Calculated properties

Within SevenNet-0 (machine-learned potential), AsNb₂P [Cm] (uniaxially strained by +3% along [001], zero transverse strain) is found to have a strain-induced change in total energy of 11.17 meV per atom and a longitudinal stress in uniaxial tension (+) or compression (−) of 6.802 GPa. SiSn [Cm] ((001) plane strained biaxially by -1.5%, remaining dimensions unchanged) was studied in PET-OMat-S (machine-learned potential), where its strain-induced change in total energy equals 5.063 meV per atom and its mean in-plane stress σ_∥ (positive = tensile) equals -1.853 GPa. Within r2SCAN, Cs₃I₂ORb [Immm] ((001)-plane biaxial strain: +2%) is found to have a strain-induced change in total energy of 2.615 meV per atom and a mean in-plane stress σ_∥ (positive = tensile) of 0.472 GPa. Within MACE-MPA-0 (machine-learned potential), ScAgCu2F8 [I-4] (+3.6% biaxial strain in the (001) plane) is found to have a strain-induced change in total energy of 12.55 meV per atom and a mean in-plane stress σ_∥ (positive = tensile) of 4.306 GPa. Ir₅Mn₂Rh₅ [Pmmm] (+3% [010]/[100] shear strain) was studied in MACE-MPA-0 (machine-learned potential), where its strain-induced change in total energy equals 7.531 meV per atom and its shear stress σ_s equals 5.693 GPa. antiperovskite OSnSr₃ [Pm3̄m] (+3% [110]/[001] shear strain) was studied in MACE-MPA-0+D3(BJ) (machine-learned potential), where its strain-induced change in total energy equals 3.296 meV per atom and its shear stress σ_s equals 1.326 GPa. Within r2SCAN, CdPb₂SSe₂ [I4mm] ((001) plane strained biaxially by +1.6%, remaining dimensions unchanged) is found to have a strain-induced change in total energy of 4.736 meV per atom and a mean in-plane stress σ_∥ (positive = tensile) of 1.853 GPa. Ge₂HfNi₂Si₂Zr₃ [Cm] ((010)-plane biaxial strain: -4.5%) was studied in PBEsol, where its strain-induced change in total energy equals 58.06 meV per atom and its mean in-plane stress σ_∥ (positive = tensile) equals -14.01 GPa. TaP (tantalum monophosphide) [I4₁md] (ε_[110] = -0.8%, uniaxial) was studied in PET-OMAD-S (machine-learned potential), where its strain-induced change in total energy equals 1.064 meV per atom and its longitudinal stress in uniaxial tension (+) or compression (−) equals -2.885 GPa. As₇In₈Sb [R3] (ε_[112̄0] = +1.5%, uniaxial) was studied in PBEsol, where its strain-induced change in total energy equals 1.234 meV per atom and its longitudinal stress in uniaxial tension (+) or compression (−) equals 1.012 GPa. Within r2SCAN, AsGa₃InSb₃ [R3m] (ε_[112̄0] = -2%, uniaxial) is found to have a strain-induced change in total energy of 3.332 meV per atom and a longitudinal stress in uniaxial tension (+) or compression (−) of -1.835 GPa. YSc2Pd3 [P4/mmm] (+1.6% biaxial strain in the (001) plane) was studied in PBEsol (remark: doubtful), where its strain-induced change in total energy equals 5.604 meV per atom. Sc2InS [R-3m] (-1.5% uniaxial strain along [1-100]) was studied in PET-MAD-S 1.6 (machine-learned potential), where its strain-induced change in total energy equals 1.487 meV per atom and its longitudinal stress in uniaxial tension (+) or compression (−) equals -1.546 GPa. SnO₂ (tin(IV) oxide) [I4/m] (+3.38% [100]/[001] shear strain) was studied in rigid-ion Morse (force field), where its strain-induced change in total energy equals 4.159 meV per atom and its shear stress σ_s equals 2.617 GPa. orthorhombic Al₆Mn (uniaxially strained by -2.25% along [001], zero transverse strain) was studied in PET-OMAD-S (machine-learned potential), where its strain-induced change in total energy equals 4.205 meV per atom and its longitudinal stress in uniaxial tension (+) or compression (−) equals -4.162 GPa. S₄TiZr [P2/m] ((100)-plane biaxial strain: -3%) was studied in r2SCAN+D3(BJ), where its strain-induced change in total energy equals 22.85 meV per atom and its mean in-plane stress σ_∥ (positive = tensile) equals -5.969 GPa. AgInTe₂ (silver indium ditelluride) [P3m1] ((0001)-plane biaxial strain: +0.8%) was studied in MACE-MPA-0 (machine-learned potential), where its strain-induced change in total energy equals 0.842 meV per atom and its mean in-plane stress σ_∥ (positive = tensile) equals 0.474 GPa. CoCr₃ [Pm3̄n] (ε_[001] = +1.6%, uniaxial) was studied in MEAM (force field), where its strain-induced change in total energy equals 3.421 meV per atom and its longitudinal stress in uniaxial tension (+) or compression (−) equals 5.471 GPa. Within PBEsol, rock-salt niobium(IV) carbide (+3.38% [110]/[001] shear strain) is found to have a strain-induced change in total energy of 6.635 meV per atom and a shear stress σ_s of 5.920 GPa. CaSrTe₄ [P4/nbm] (ε_[110] = -0.8%, uniaxial) was studied in PBEsol, where its strain-induced change in total energy equals 0.526 meV per atom and its longitudinal stress in uniaxial tension (+) or compression (−) equals -0.697 GPa. HfNZr₂ [Immm] ((001)-plane biaxial strain: -1.5%) was studied in PET-OMat-S (machine-learned potential), where its strain-induced change in total energy equals 7.898 meV per atom and its mean in-plane stress σ_∥ (positive = tensile) equals -4.826 GPa. Ca₅S₄Se [C2/m] (+2.25% [001]/[010] shear strain) was studied in PET-OMat-S (machine-learned potential), where its strain-induced change in total energy equals 1.573 meV per atom and its shear stress σ_s equals 0.936 GPa. Al₃Ru₂ [I4/mmm] (uniaxially strained by +1.5% along [100], zero transverse strain) was studied in PBEsol, where its strain-induced change in total energy equals 3.143 meV per atom and its longitudinal stress in uniaxial tension (+) or compression (−) equals 4.926 GPa. Within PBEsol, Ba2WO5 [Pnma] (+2.25% shear strain between [001] and [100]) is found to have a strain-induced change in total energy of 1.193 meV per atom and a shear stress σ_s of 1.123 GPa. Within r2SCAN, LiLuCl4 [I41/a] (+2.4% biaxial strain in the (100) plane) is found to have a strain-induced change in total energy of 5.267 meV per atom and a mean in-plane stress σ_∥ (positive = tensile) of 1.690 GPa. W3Pb [Pm-3n] (+0.5% biaxial strain in the (111) plane) was studied in PET-OMat-S (machine-learned potential), where its strain-induced change in total energy equals 0.544 meV per atom and its mean in-plane stress σ_∥ (positive = tensile) equals 1.035 GPa. Ga2SnTe [I-42d] (+3% uniaxial strain along [100]) was studied in PET-OMat-S (machine-learned potential), where its strain-induced change in total energy equals 3.093 meV per atom and its longitudinal stress in uniaxial tension (+) or compression (−) equals 1.068 GPa. InAlS3 [P63/mmc] (+1% biaxial strain in the (10-10) plane) was studied in PBEsol, where its strain-induced change in total energy equals 1.427 meV per atom and its mean in-plane stress σ_∥ (positive = tensile) equals 1.159 GPa. Rb₃TaTe₄ [I4̄3m] ((001)-plane biaxial strain: +1.2%) was studied in SevenNet-0 (machine-learned potential), where its strain-induced change in total energy equals 0.735 meV per atom and its mean in-plane stress σ_∥ (positive = tensile) equals 0.216 GPa. Within r2SCAN, 2H delafossite CuO₂Y ((101̄0)-plane biaxial strain: -1.2%) is found to have a strain-induced change in total energy of 3.949 meV per atom and a mean in-plane stress σ_∥ (positive = tensile) of -3.287 GPa. Within PBEsol, Hg₄SSeTe₆Zn₄ [P1] ((001) plane strained biaxially by +3.6%, remaining dimensions unchanged) is found to have a strain-induced change in total energy of 23.78 meV per atom and a mean in-plane stress σ_∥ (positive = tensile) of 3.410 GPa. Within MACE-MPA-0 (machine-learned potential), C₂FeSc [Amm2] ((001)-plane biaxial strain: -0.8%) is found to have a strain-induced change in total energy of 1.352 meV per atom and a mean in-plane stress σ_∥ (positive = tensile) of -2.583 GPa.